compound; symmetry; case; method; remark; surface energy γ [J m-2]
Ag2BeSiTe4; I-4; (101) surface; r2SCAN; -; 0.32
Ca2HP; R-3m; (10-11) face; r2SCAN; perhaps lowered by a distortion; 0.49
AlCoFe6; P4/mmm; (111) face; r2SCAN; -; 2.49
ordered Mg0.25Zn0.75S; P-43m; (100) face; r2SCAN+rVV10; -; 0.89
CaNb3O8; Cm; (110) face; r2SCAN; -; 0.71
MnFe2B4; Immm; (110) surface; r2SCAN; -; 2.05
Al2BaGeS6; P1; (110) face; r2SCAN; -; 0.53
InMgSc; P63/mmc; (21-30) face; r2SCAN; -; 1.11